With rVV10, we obtain for a neutral S monovacancy (V_S) (site 2 of 7) in NbMo₃S₇Se (space group Cm) (simulation box of 24 atoms) a density of states within about 0.4 eV of the Fermi energy of 0.394 states/eV per atom.
Calculations on a neutral Se-on-Mo antisite defect (Se_Mo) (site 1 of 2) in a sheet of WMo₂Se₆ (simulation box of 27 atoms) with LAK yield a conduction band minimum below the vacuum level of 4.71 eV.
With BEEF-vdW, we obtain for Ti4GaAlN2 (space group P-6m2) a calculated VBM–CBM gap of 0.00 eV.
Calculations on Pt₃Cu₄ (space group R3m) with DFT-HSE06 yield a calculated VBM–CBM gap of 0.00 eV.
Calculations on a neutral Cu monovacancy (V_Cu) (site 2 of 3) in AuCu₆Sn₅ (space group P6̄m2) (simulation box of 36 atoms) with DFT-HSE06 yield a density of states within about 0.4 eV of the Fermi energy of 0.306 states/eV per atom.
With DFT-HSE06, we obtain for the (010) facet of silicon (space group P2₁/m) (H-terminated 11.5 Å slab) a conduction band minimum below the vacuum level of 3.14 eV.
Calculations on Zr₃O (space group P6₃22) with r2SCAN+rVV10 yield a density of states within about 0.4 eV of the Fermi energy of 0.629 states/eV per atom.
Calculations on a neutral S monovacancy (V_S) (site 4 of 5) in Cd₆S₅Se (space group Cm) (simulation box of 24 atoms) with DFT-r2SCAN yield a mean outward relaxation of the nearest neighbours around the defect of -0.187 Å and a maximum host-atom displacement of 0.902 Å.